Simulation summary

DD-PBE0 on HSE06 geometries run on wurtzite ZnO, Ag(Zn)-N(O) associate, charge +1, spin 1/2, about Cs symmetry, nucleus: Zn with 3 O at 1.94 to 1.96 Å, 3.09 Å from the atom with the most spin, mean of 2 alike (remark: this charge is never the stable one; the ground state is unsure; the isotropic part lacks core polarization) finished: isotropic hyperfine coupling constant of ⁶⁷Zn = -57.6 MHz, Zn-67 anisotropic HFCC A_dip (A∥ = A_iso + 2A_dip) = -3.91 MHz